First-principles data

Q: What does HSE give for Ba3Lu2O6(101) (I4/mmm) (8.4 Å film)?
A: The calculated E_g^dir is 3.901 eV.

Q: What does MGGAC give for the (001) surface of LiYF4 (I41/a) (5.3 Å film)?
A: The calculated E_g^dir is 8.214 eV.
Experiment gives bulk LiYF4 (I41/a) a band gap of 10.48 eV.